Simulation summary

We ran DFT (PBEsol) on ZnMg5O6 [P4/mmm] (at 6 GPa) and found that its frequency of the lowest Γ-point optical mode (negative values denote imaginary frequencies) is 124.1 cm-1, its orientation-averaged phonon thermal conductivity at 300 K is 27.89 W/mK, its lattice contribution to the thermal conductivity normal to the c axis at 300 K is 32.72 W/mK, its lattice thermal conductivity κL along c at 300 K is 18.22 W/mK and its average κL at 300 K (isotopically pure) is 29.81 W/mK. We ran MACE-MPA-0 (machine-learned potential) on MnPb2 [I4/mcm] and found that its frequency of the lowest Γ-point optical mode (negative values denote imaginary frequencies) is 41.07 cm-1. We ran HSE06 hybrid DFT on ZnPb4S3Se2 [R3m] (on the lattice of Pb4CdS3Se2) and found that its frequency of the lowest Γ-point optical mode (negative values denote imaginary frequencies) is -48.25 cm-1. When Ta2W2Si7Ge [I4mm] is calculated with r2SCAN meta-GGA, the frequency of the lowest Γ-point optical mode (negative values denote imaginary frequencies) is 140.9 cm-1. When Co2Fe3 [C2/m] (+1.2% biaxial strain in the (001) plane) is calculated with DFT (PBEsol), the frequency of the lowest Γ-point optical mode (negative values denote imaginary frequencies) is 151.0 cm-1. We ran BEEF-vdW on YCuPdIn [F-43m] and found that its frequency of the lowest Γ-point optical mode (negative values denote imaginary frequencies) is 84.28 cm-1. When AlIn5Sb5As [P3m1] is calculated with PET-OMAD-S (machine-learned potential), the frequency of the lowest Γ-point optical mode (negative values denote imaginary frequencies) is 24.05 cm-1, the orientation-averaged phonon thermal conductivity at 300 K is 7.775 W/mK, the lattice contribution to the thermal conductivity normal to the c axis at 300 K is 8.341 W/mK, the lattice thermal conductivity κL along c at 300 K is 6.645 W/mK and the average κL at 300 K (isotopically pure) is 7.815 W/mK. When Mg2Zn2S3Se [P3m1] (+1% uniaxial strain along [11-20]) is calculated with DFT (PBEsol), the frequency of the lowest Γ-point optical mode (negative values denote imaginary frequencies) is 39.63 cm-1, the one-third of the trace of the high-frequency dielectric tensor is 5.322 and the long-wavelength index of refraction (isotropic average) is 2.307. When GaAl2InAsP3 [Pm] is calculated with r2SCAN meta-GGA, the frequency of the lowest Γ-point optical mode (negative values denote imaginary frequencies) is 66.39 cm-1. We ran DFT (PBEsol) on Al5P2AsN2 [I-4m2] (at 1.5 GPa) and found that its frequency of the lowest Γ-point optical mode (negative values denote imaginary frequencies) is 71.42 cm-1, its one-third of the trace of the high-frequency dielectric tensor is 8.303 and its long-wavelength index of refraction (isotropic average) is 2.882. When InNaLi2Cl6 [R3] is calculated with DFT (PBEsol), the frequency of the lowest Γ-point optical mode (negative values denote imaginary frequencies) is 88.50 cm-1, the one-third of the trace of the high-frequency dielectric tensor is 3.132, the long-wavelength index of refraction (isotropic average) is 1.770 and the optical birefringence (extraordinary minus ordinary) is -0.006. We ran r2SCAN meta-GGA on Ga2CuLiSe4 [I-4] (+1.5% uniaxial strain along [110], other dimensions held) and found that its frequency of the lowest Γ-point optical mode (negative values denote imaginary frequencies) is 68.38 cm-1. When CuNiSb2 [P-3m1] (+2% biaxial strain in the (11-20) plane) is calculated with DFT (PBEsol), the frequency of the lowest Γ-point optical mode (negative values denote imaginary frequencies) is 108.8 cm-1. When ZnCuPtHf [F-43m] (on the lattice of TaPtCuZn) is calculated with GAM, the frequency of the lowest Γ-point optical mode (negative values denote imaginary frequencies) is 131.6 cm-1. When La2MgSr [Fm-3m] is calculated with optB88-vdW, the frequency of the lowest Γ-point optical mode (negative values denote imaginary frequencies) is 90.12 cm-1. When In4ZnMgO8 [R3m] is calculated with DFT (PBEsol), the frequency of the lowest Γ-point optical mode (negative values denote imaginary frequencies) is 89.16 cm-1. When SnHg2GeP4 [I-4] (on the lattice of Hg2SnGeAs4) is calculated with r2SCAN meta-GGA, the frequency of the lowest Γ-point optical mode (negative values denote imaginary frequencies) is 35.16 cm-1. We ran DFT (PBEsol) on ZrPd2 [I4/mmm] and found that its frequency of the lowest Γ-point optical mode (negative values denote imaginary frequencies) is 133.7 cm-1. We ran r2SCAN+D4 on Zn4SeTe3 [Pmm2] and found that its frequency of the lowest Γ-point optical mode (negative values denote imaginary frequencies) is 50.81 cm-1, its one-third of the trace of the high-frequency dielectric tensor is 7.546 and its long-wavelength index of refraction (isotropic average) is 2.747. When Ga2Rb2SiGe [P-6m2] (+3% biaxial strain in the (0001) plane) is calculated with DFT-LDA, the frequency of the lowest Γ-point optical mode (negative values denote imaginary frequencies) is 46.89 cm-1. We ran r2SCAN meta-GGA on Ga4B2As3Sb3 [P3m1] (+1% biaxial strain in the (0001) plane) and found that its frequency of the lowest Γ-point optical mode (negative values denote imaginary frequencies) is 35.50 cm-1. We ran HSE06 hybrid DFT on ScY2CdC [P4/mmm] and found that its frequency of the lowest Γ-point optical mode (negative values denote imaginary frequencies) is 91.21 cm-1. When Mg3HgSe3Te [P3m1] (-1.2% biaxial strain in the (11-20) plane) is calculated with r2SCAN meta-GGA, the frequency of the lowest Γ-point optical mode (negative values denote imaginary frequencies) is 22.67 cm-1. When ZnCuPtSc [I-4m2] (on the lattice of ScPtPdZn) is calculated with r2SCAN meta-GGA, the frequency of the lowest Γ-point optical mode (negative values denote imaginary frequencies) is 95.52 cm-1.